DFT results

B7 Ga24 N32 Ru1 (P1) by r2SCAN (remark: the magnetic order is undecided) => magnetization M 0.02 Bohr magnetons per atom
Hf7RuO16 (P1) by r2SCAN => magnetization M 0.00 Bohr magnetons per atom
Bi12Ta3ReO28 (P1) by r2SCAN => magnetization M 0.00 Bohr magnetons per atom
B2 O6 Pb1 Sn1 (R-3) by r²SCAN+rVV10 => magnetization M 0.00 Bohr magnetons per atom
AgAu5 (Cm) by r2SCAN => magnetization M 0.00 Bohr magnetons per atom
O6 V1 Y3 (Cmc21) by r²SCAN+U (remark: the magnetic order is undecided) => magnetization M 0.20 Bohr magnetons per atom
Ge3 Li1 Sr2 (Pnnm) by r2SCAN => magnetization M 0.00 Bohr magnetons per atom
LaPdAs (P63/mmc) by r2SCAN => magnetization M 0.00 Bohr magnetons per atom
La1 S1 Se2 (Cmcm) by r²SCAN+D4 => magnetization M 0.00 Bohr magnetons per atom
Ag1 Bi3 (R-3m) by r²SCAN+rVV10 => magnetization M 0.00 Bohr magnetons per atom
Ir4 Si4 Sm3 (Immm) by r2SCAN (remark: 4f moments left out) => magnetization M 0.00 Bohr magnetons per atom
S3 Ta1 Tl1 (Pnma) by r²SCAN+rVV10 => magnetization M 0.00 Bohr magnetons per atom
ethanedinitrile (Pbca) by r2SCAN => magnetization M 0.00 Bohr magnetons per atom
Al7 O24 Sc1 Y8 (P-1) by r²SCAN0 => magnetization M 0.00 Bohr magnetons per atom
O48 Pb15 Zn1 Zr16 (Imm2) by HSE06 => magnetization M 0.00 Bohr magnetons per atom
Al7 As8 Bi1 Ga8 P8 (P1) by r²SCANh => magnetization M 0.00 Bohr magnetons per atom
Fe3 Ge1 Ni12 (P4/mmm) by r2SCAN (remark: the magnetic order is undecided) => magnetization M 1.06 Bohr magnetons per atom
Ca2 Rh3 (Cmce) by r2SCAN (remark: the magnetic order is undecided) => magnetization M 0.05 Bohr magnetons per atom
hcp cadmium metal by PBEsol => magnetization M 0.00 Bohr magnetons per atom
Y2ZrCo2 (Immm) by r2SCAN => magnetization M 0.00 Bohr magnetons per atom
Ca2 F1 P1 (R-3m) by r2SCAN => magnetization M 0.00 Bohr magnetons per atom
Ba16RhZr7O32 (P4/mmm) by r²SCAN0 (remark: the magnetic order is undecided) => magnetization M 0.02 Bohr magnetons per atom
Ga1 Ge1 Y1 (P63/mmc) by r2SCAN => magnetization M 0.00 Bohr magnetons per atom
ordered GeTe0.125Se0.875 (P-1) by r²SCAN+D4 => magnetization M 0.00 Bohr magnetons per atom